DFT results

CH2CO* → CH2* + CO* on Mo(110)
functional: r2SCAN+rVV10//rev-vdW-DF2
remark: the same calculation in rev-vdW-DF2 missed its lab check
reaction barrier measured from the adsorbed reactant: 0.71 eV
energy of the activated complex relative to the reactant in the gas phase: -2.36 eV

the reaction C2H2* → CHC* + H* on Al/Ni-terminated NiAl(110) precovered with 3.2 I per nm², 0.94 nm² cell
functional: r2SCAN+rVV10//rev-vdW-DF2
remark: the same calculation in rev-vdW-DF2 missed its lab check on clean surfaces' barriers; the barrier may be too high, as the path starts above the reactants' lowest state
reaction barrier measured from the adsorbed reactant: 1.59 eV
reverse activation barrier from the separately adsorbed products: 1.13 eV
ΔE_TS relative to the clean surface (gas-phase reference for both): -0.02 eV

decomposition of surface-bound Ru(cyclo-CCH2CH2CHCHCH2CH2CH) to adsorbed Ru and adsorbed cyclo-CCH2CH2CHCHCH2CH2CH on ruthenium (0001)
functional: optB88-vdW//rev-vdW-DF2
remark: the same calculation in rev-vdW-DF2 missed its lab check; only an estimate, as no saddle converged
reaction barrier measured from the adsorbed reactant: 1.02 eV

elementary step CH_ads → C_ads + H_ads at the Al-terminated Al3Ta(110) surface
functional: optB88-vdW//rev-vdW-DF2
remark: the same calculation in rev-vdW-DF2 missed its lab check
reaction barrier measured from the adsorbed reactant: 1.85 eV

the reaction SiHOH* → SiOH* + H* on Si-terminated hexagonal MoSi2(10-11)
functional: r2SCAN+rVV10//rev-vdW-DF2
remark: the same calculation in rev-vdW-DF2 missed its lab check; the saddle has no imaginary mode on a rigid slab
reaction barrier measured from the adsorbed reactant: 0.25 eV

reaction Ni(CH3CH(CH2)NCHCHNCH(CH3)CH3)(iPr-dad)* → Ni(iPr-dad)* + CH3CH(CH2)NCHCHNCH(CH3)CH3* on Ni-terminated δ-Ni2Si(100) (axes b < a < c), iPr-dad: 1,4-diisopropyl-1,4-diazabutadiene
functional: optB88-vdW//rev-vdW-DF2
remark: the same calculation in rev-vdW-DF2 missed its lab check; the barrier may be too low, as DFT didn't follow the whole path
reaction barrier measured from the adsorbed reactant: 0.32 eV

the reaction SiF3N(CH3)2* → SiF2N(CH3)2* + F* on Si-terminated Mo3Si(110)
functional: rev-vdW-DF2
remark: this method missed its lab check; the barrier may be too low, as DFT didn't follow the whole path; DFT didn't follow the whole path
reaction barrier measured from the adsorbed reactant: 0.43 eV
energy of the activated complex relative to the reactant in the gas phase: -0.16 eV

the reaction SiH2Cl* → SiHCl* + H* on Ni(111)
functional: r2SCAN+rVV10//rev-vdW-DF2
remark: the same calculation in rev-vdW-DF2 missed its lab check
reaction barrier measured from the adsorbed reactant: 0.15 eV

the reaction Ir(Me-amd)(CO)2* → Ir(CH3NC(CH2)NCH3)(CO)2* + H* on Si-terminated IrSi(011) (axes b < a < c), Me-amd: N,N'-dimethylacetamidinate
functional: optB88-vdW//rev-vdW-DF2
remark: the same calculation in rev-vdW-DF2 missed its lab check
reaction barrier measured from the adsorbed reactant: 1.15 eV
energy of the activated complex relative to the reactant in the gas phase: -2.27 eV

TiNCl* dissociation to TiN* + Cl* on TiN(100) (N/Ti termination)
functional: RPBE//rev-vdW-DF2
reaction barrier measured from the adsorbed reactant: 1.24 eV

elementary step CHOH(ad) → CH(ad) + OH(ad) on ε-TaN(10-11) terminated by N atoms
functional: RPBE//rev-vdW-DF2
reaction barrier measured from the adsorbed reactant: 0.01 eV

reaction CNH2* → NH2* + C* on the Si-terminated tetragonal WSi2(112) surface
functional: r2SCAN+rVV10//rev-vdW-DF2
remark: the same calculation in rev-vdW-DF2 missed its lab check; the surface itself rearranges
reaction barrier measured from the adsorbed reactant: 1.00 eV

surface reaction HCN_ads → CN_ads + H_ads on C54-type TiSi2(131) terminated by both Si and Ti atoms (axis convention a < b < c)
functional: optB88-vdW//rev-vdW-DF2
remark: the same calculation in rev-vdW-DF2 missed its lab check; the surface itself rearranges
reaction barrier measured from the adsorbed reactant: 0.83 eV

the reaction SiCl2I2* → SiCl2I* + I* on Si-terminated MnP-type RhSi(011) (axes b < a < c)
functional: r2SCAN+rVV10//rev-vdW-DF2
remark: the same calculation in rev-vdW-DF2 missed its lab check
reaction barrier measured from the adsorbed reactant: 0.23 eV
energy of the activated complex relative to the reactant in the gas phase: -0.66 eV

TiI4(ads) → TiI3(ads) + I(ads) on Ti5Si3(0001) with mixed Si/Ti termination
functional: RPBE//rev-vdW-DF2
remark: its magnetic state may differ from rev-vdW-DF2's; the program warned about an electronic state; the barrier may be far too high, as the path may not begin at the reactant's lowest pose; it probably has a faster way to split
reaction barrier measured from the adsorbed reactant: 0.37 eV
energy of the activated complex relative to the reactant in the gas phase: -1.29 eV

ligand dissociation step Al(N(CH3)2)F_ads → AlF_ads + N(CH3)2_ads on the Al-terminated RuAl(100) slab
functional: rev-vdW-DF2
remark: this method missed its lab check
reaction barrier measured from the adsorbed reactant: 1.10 eV

cyclo[CH(SiCl)CHCHCHCH]* ⟶ (Cp)* + SiCl* on CoSi2(111) with Si termination
functional: RPBE//rev-vdW-DF2
reaction barrier measured from the adsorbed reactant: 0.88 eV

reaction Al(N(CH3)2)Cl2* → Al(N(CH3)2)Cl* + Cl* on Al-terminated θ-CuAl2(001)
functional: optB88-vdW//rev-vdW-DF2
remark: the same calculation in rev-vdW-DF2 missed its lab check
reaction barrier measured from the adsorbed reactant: 0.29 eV
energy of the activated complex relative to the reactant in the gas phase: -2.08 eV

CH3N(CH)CH2(ads) → CH3N(CH)CH(ads) + H(ads) on RhAl(110) with mixed Al/Rh termination
functional: rev-vdW-DF2
remark: this method missed its lab check
reaction barrier measured from the adsorbed reactant: 0.75 eV

decomposition of adsorbed SiI2OC(CH3)(CHC(CH3)(O)) to adsorbed SiIOC(CH3)(CHC(CH3)(O)) and an adsorbed iodine atom on the silicon-terminated (011) surface of PtSi (indexed with b < a < c)
functional: r2SCAN+rVV10//rev-vdW-DF2
remark: the same calculation in rev-vdW-DF2 missed its lab check
reaction barrier measured from the adsorbed reactant: 0.21 eV

the reaction cyclo[C(O)CH2CHCHCHCH2CH2CH]* → cyclo[C(O)CH2CHCHCHCHCH2CH]* + H* on Cu(111)
functional: r2SCAN+rVV10//rev-vdW-DF2
remark: the same calculation in rev-vdW-DF2 missed its lab check
reaction barrier measured from the adsorbed reactant: 0.75 eV

loss of one H atom from adsorbed CH2CCHC to the Ir(111) surface, leaving CHCCHC* and H*
functional: rev-vdW-DF2
remark: this method missed its lab check
reaction barrier measured from the adsorbed reactant: 0.99 eV

surface reaction AlH2F* → AlH2* + F* on the Al-terminated γ-TiAl(110) surface
functional: r2SCAN+rVV10//rev-vdW-DF2
remark: the same calculation in rev-vdW-DF2 missed its lab check; a bond is so stretched that an adsorbate may be little more than its pieces; the slab's lower magnetic state isn't used
reaction barrier measured from the adsorbed reactant: 0.68 eV

the reaction Ni(CO)* → Ni* + CO* on Ni/Si-terminated NiSi(111) precovered with 13.0 Si per nm², 1.16 nm² cell
functional: optB88-vdW//rev-vdW-DF2
remark: the same calculation in rev-vdW-DF2 missed its lab check on clean surfaces' barriers; only an estimate, as no saddle converged
reaction barrier measured from the adsorbed reactant: 1.54 eV
reverse activation barrier from the separately adsorbed products: 0.56 eV
ΔE_TS relative to the clean surface (gas-phase reference for both): 0.93 eV